Computed values

When antisite S on the Cd sublattice in BeCd3S4 (I-42m) (at (0, 0, 0) on Wyckoff site 2a, growth optimized to form this defect) is calculated with r2SCAN with HSE06 band edges (remark: further charges may be stable), the E_f(q = -2, EF = E_VBM) is 5.59 eV. We ran r2SCAN with HSE06 band edges on a vacancy on the Pr sublattice in PrLiO2 (P21/c) (remark: further charges may be stable) and found that its number of unpaired electrons outside 4f shells in charge state +1 is 0.00, its number of unpaired electrons outside 4f shells in charge state -2 is 1 and its number of unpaired electrons outside 4f shells in charge state -3 is 0.00. We ran r2SCAN+rVV10 with HSE06 band edges on Ta on Zr's site in ZrS2 (P63mc) (in the growth that favours it most) (remark: further charges may be stable) and found that its E_f(q = +1, EF = E_VBM) is -0.78 eV and its E_f(q = -1, EF = E_VBM) is 2.62 eV. We ran r2SCAN on the (100) gamma-BaP2O6 surface (O-terminated, with O and Ba beneath, from the bulk band edges) and found that its ionization energy is 7.30 eV. We ran r2SCAN on Ge on La's site next to interstitial O in hexagonal La2O3 (P-3m1) and found that its pair binding energy for Ge_La^{+} + O_i^{+} → (Ge_La–O_i)^{2+} (positive = bound) is 0.29 eV, its pair binding energy for Ge_La^{+} + O_i^{0} → (Ge_La–O_i)^{+} (positive = bound) is 0.14 eV and its pair binding energy for Ge_La^{+} + O_i^{2-} → (Ge_La–O_i)^{-} (positive = bound) is 1.15 eV. When a neutral vacancy on the O sublattice in V2Ni2O7 (P21/c) (lattice site 4e, (x, y, z) = (0.32, 0.63, 0.65), at the O-rich chemical potential) is calculated with r2SCAN+U, the defect formation energy is 3.40 eV. When the (110) Rb3TaO8 surface (I-42m) (terminated by a half-occupied layer of Rb, with O beneath) is calculated with r2SCAN, the out-of-plane displacement of outer rubidium atoms (positive away from the slab centre) is -0.24 Å. We ran PBE0 on the complex formed by a Zr-on-Si substitution and a H interstitial defect in alpha-quartz SiO2 and found that its (-/+) defect level above the top of the valence band is 5.31 eV.